Computed values

Crystal & Case & Method & Remark & Initial-state Ga 1s binding-energy shift (relative to its element's mean in the defect-free film) [eV] & Initial-state Ga 1s binding-energy shift (relative to the same atom without the defect) [eV] \\
\hline
amorphous InGaZnO4 (cooled at 3 K/ps) & Ga atom (bonded to 4 O; 3.28 Å from the defect) at interstitial H (charge +1; as a hydroxyl; nearest metals Zn at 2.3 Å, Ga at 2.4 Å, In at 2.5 Å, In at 2.8 Å and Zn at 3.0 Å) & r2SCAN & not checked against measurements; a learned potential made the glass; includes a lasting rearrangement of the glass; without the cell's charged background, about 0.2 eV higher per unit of positive charge; with the core hole its sign may differ & 0.23 & 0.08 \\